DFT results

ωB97M-V//ωB97X-D3(BJ) run on gaseous GaMe(NMe2)2, name: bis(dimethylamido)(methyl)gallium (remark: not checked against measurements; the ion is at best metastable) finished: adiabatic electron affinity = -0.12 eV, anion vertical detachment energy = 0.79 eV
HSE06 hybrid DFT run on wurtzite AlN (P63mc), O on N's site next to a vacancy of N, in its lowest form at each charge (remark: the pair may not be bound; its two charges lie on unlike sites or axes; not checked against measurements) finished: transition level above the valence band top at a hydrostatic volume change of -1.5% (+2/+1) = 3.477 eV, transition level above the valence band top at a hydrostatic volume change of +1.5% (+2/+1) = 3.490 eV, transition level above the valence band top at -2% biaxial strain in the (001) plane (+2/+1) = 3.524 eV, transition level above the valence band top at +2% biaxial strain in the (001) plane (+2/+1) = 3.341 eV, transition level above the valence band top at -1% strain under uniaxial stress along [100] in the most favourable orientation (+2/+1) = 3.480 eV, transition level above the valence band top at +1% strain under uniaxial stress along [100] in the most favourable orientation (+2/+1) = 3.449 eV